[GGA-PBEsol] cobalt [P6_3/mmc], sheared along [0001] on (10-10), cell otherwise free to relax: distance between the Co-Co neighbours that the load stretches most (at 0% shear strain) = 2.439 Å, distance between the Co-Co neighbours that the load stretches most (at 1.4% shear strain) = 2.456 Å, distance between the Co-Co neighbours that the load stretches most (at 3.5% shear strain) = 2.485 Å, distance between the Co-Co neighbours that the load stretches most (at 7% shear strain) = 2.548 Å, distance between the Co-Co neighbours that the load stretches most (at 8.8% shear strain) = 2.592 Å, distance between the Co-Co neighbours that the load stretches most (at 9.7% shear strain) = 2.623 Å